Calculated properties

According to DFT (PBE), Ba4BiSb in I4mm has a density of states within about 0.4 eV of the Fermi level of 0.616 states/eV per atom. According to r2SCAN meta-GGA, SrCo2Si2O8 in C2 has a largest spin moment on one atom of 3.020 μB. At the DFT (PBE) level, Al3AsSb2 in Imm2 (+2.4% biaxial strain in the (001) plane) shows a calculated band gap of 0.92 eV. According to DFT (PBEsol), NiCu3 in Cmmm has a lattice constant a of 5.016 Å, a lattice constant b of 7.012 Å, a lattice constant c of 2.512 Å, a density of 9.372 g/cm³, a mean distance to the nearest neighbour of 2.495 Å and a shortest distance from Cu to its first shell of neighbours of 2.495 Å. At the DFT (PBE) level, ordered Zr0.25Ti0.75O2 in P-4m2 shows a lattice constant a of 3.853 Å, a lattice constant c of 9.978 Å, a density of 4.067 g/cm³ and a mean distance to the nearest neighbour of 1.978 Å. At the DFT (PBEsol) level, CuCo5Se8 in F-43m (on the lattice of CuCo5S8) shows a calculated band gap of 0.00 eV. According to r2SCAN+D3(BJ), AlB5P6 in Amm2 (remark: doubtful) has a hole mass (harmonic mean over directions) of 0.559 m_e. At the DFT (PBE) level, SrMg2N2 in P-3m1 (-3.6% biaxial strain in the (0001) plane) shows an energy relative to the unstrained cell of 27.22 meV/atom and a mean in-plane stress, positive in tension of -8.693 GPa.